Simulation summary

a-Si0.88Y0.12OxNy (N/(N+O) = 0.79)
functional: r2SCAN+rVV10
remark: a learned potential made the glass
mass density: 3.291 g/cm3
tensile modulus: 202 GPa
mean cationic coordination number ⟨CN⟩: 4.29
average bond distance: 1.851 angstrom
per-atom formation energy: -1.55 eV/atom

a-SiO2-Bi2O3-La2O3 (27.3 mol% Bi2O3 and 16.5 mol% La2O3, balance SiO2)
functional: r2SCAN+rVV10
remark: a learned potential made the glass
mass density: 5.934 g/cm3
tensile modulus: 59.6 GPa
mean cationic coordination number ⟨CN⟩: 5.14
average bond distance: 2.169 angstrom
per-atom formation energy: -2.61 eV/atom

a-SiO2-Al2O3-TiO2-P2O5 (27.8 mol% TiO2, 22.2 mol% Al2O3 and 4.4 mol% P2O5, balance SiO2)
functional: r2SCAN with HSE06's shift
remark: a learned potential made the glass
theoretical band gap energy by the Tauc method: 4.61 eV
optical constant n at 633 nm: 1.682

a-Si0.56Zr0.23Sr0.16Mg0.05OxNy (N/(N+O) = 0.54)
functional: DFT-r2SCAN
remark: a learned potential made the glass
static k value: 13.0

a-Si0.87Mg0.13OxNy (N/(N+O) = 0.27)
functional: r2SCAN with HSE06's shift
remark: a learned potential made the glass
theoretical band gap energy by the Tauc method: 5.63 eV
optical constant n at 633 nm: 1.653

a-ZnO-SiO2-WO3-SnO2 (17 mol% SiO2, 11 mol% WO3 and 6 mol% SnO2, balance ZnO)
functional: r2SCAN+rVV10
remark: a learned potential made the glass
mass density: 5.353 g/cm3
tensile modulus: 81.5 GPa
mean cationic coordination number ⟨CN⟩: 4.52
average bond distance: 1.927 angstrom
per-atom formation energy: -2.01 eV/atom

a-Si0.66Al0.34OxNy (N/(N+O) = 0.6)
functional: DFT-r2SCAN
remark: a learned potential made the glass
static k value: 8.04

a-Si0.52Al0.25La0.23OxNy (N/(N+O) = 0.1)
functional: DFT-r2SCAN
remark: a learned potential made the glass
ΔE_form: -2.967 eV/atom

amorphous Y2O3-doped Ta2O5 (23 mol% Y2O3)
functional: r2SCAN+rVV10
remark: a learned potential made the glass
mass density: 7.459 g/cm3
tensile modulus: 95.4 GPa
mean cationic coordination number ⟨CN⟩: 5.98
average bond distance: 2.061 angstrom
per-atom formation energy: -3.22 eV/atom

a-Al0.66Si0.34OxNy (N/(N+O) = 0.16)
functional: r2SCAN with HSE06's shift
remark: a learned potential made the glass
theoretical band gap energy by the Tauc method: 5.46 eV
optical constant n at 633 nm: 1.694

a-Se51Ge27As22
functional: r2SCAN+rVV10
remark: a learned potential made the glass
mass density: 4.483 g/cm3
tensile modulus: 22.3 GPa
mean coordination: 2.76
average bond distance: 2.421 angstrom
per-atom formation energy: -0.112 eV/atom

a-Zn0.67In0.24Sn0.09O1.21
functional: r2SCAN with HSE06's shift
remark: a learned potential made the glass
optical constant n at 633 nm: 2.138